Computed values

Calculations on ordered Ga0.25In0.75P0.25Sb0.5As0.25 in No. 6 with DFT (PBEsol) yield a mean atomic volume of 29.0 A^3/atom.
Calculations on ZnBeSeTe in No. 156 with PET-MAD-S 1.6 (machine-learned potential) yield an elastic constant C44 of 27.96 GPa, a Voigt-Reuss-Hill Poisson ratio ν_VRH of 0.265, a longitudinal wave velocity of the polycrystalline aggregate of 4.365 km s⁻¹, an aggregate shear-wave velocity V_S of 2.467 km s⁻¹ and a Debye temperature from elastic constants of 287.8 K.
With DFT (PBE), we obtain for GaIn2P3 in No. 156 a mean atomic volume of 24.6 A^3/atom.
Calculations on Nb2Ti3N5 in No. 71 with DFT (r2SCAN) yield a distance from N to its farthest first-shell neighbor of 2.221 Å.
With DFT (r2SCAN), we obtain for W3Ta5 in P2/m a D(E) averaged from about 0.2 eV below to about 0.2 eV above E_F of 0.733 states/eV per atom.
Calculations on InGaSb2 in R-3m with DFT (PBE) yield a B_0 of 51 GPa.
Calculations on SnMoS4 in Cm with r2SCAN+D3(BJ) yield a calculated density of 4.645 g/cc, an average nearest-neighbor distance ⟨d_NN⟩ of 2.445 Å, an a of 11.90 Å, a lattice parameter b of 3.372 Å, a lattice parameter c of 6.184 Å and a β angle of the conventional unit cell of 99.07 degrees.
With HSE03, we obtain for AlIn2Y3N6 in No. 99 a calculated minimum direct energy gap of 1.217 eV.
With DFT (PBEsol), we obtain for Sn2SbBr in P-6m2 (on the lattice of Sn2SbCl) an average nearest-neighbor distance ⟨d_NN⟩ of 3.062 Å and an average Br-site bond length (6 nearest neighbors) of 3.140 Å.
With r2SCAN+D3(BJ), we obtain for PAsO4 in No. 62 ((100)-plane biaxial strain: -3%) a mean in-plane stress σ_∥ (positive = tensile) of -5.280 GPa.
With DFT (r2SCAN), we obtain for Al2BiLaO6 in No. 132 (at 12 GPa) a mean atomic volume of 10.3 A^3/atom.
With rev-vdW-DF2, we obtain for CrWP2Cl2 in No. 187 a mean atomic volume of 16.3 A^3/atom.
With DFT (PBE), we obtain for Al4Cu2NiAg in No. 47 a calculated density of 6.005 g/cc, an average nearest-neighbor distance ⟨d_NN⟩ of 2.585 Å, an a of 2.964 Å, a lattice parameter b of 5.825 Å, a lattice parameter c of 6.433 Å and an average Ag-site bond length (14 nearest neighbors) of 2.852 Å.
Calculations on NiSi in No. 59 (under uniaxial strain of -2.4% in the [010] direction) with DFT-LDA yield a D(E) averaged from about 0.2 eV below to about 0.2 eV above E_F of 0.283 states/eV per atom and an avg. Fermi velocity v_F of 5.759 10⁵ m/s.
Calculations on AlNb3C2 in No. 194 ((0001)-plane biaxial strain: +1%) with DFT (PBEsol) yield a mean atomic volume of 13.4 A^3/atom.
With DFT (PBEsol), we obtain for ordered Ge0.5Si0.5O2 in No. 65 (under uniaxial strain of +1.2% in the [001] direction) an a of 6.036 Å, a lattice parameter b of 6.109 Å, a lattice parameter c of 2.818 Å, a calculated density of 5.264 g/cc, an average nearest-neighbor distance ⟨d_NN⟩ of 1.811 Å and a min. Ge–1NN distance of 1.869 Å.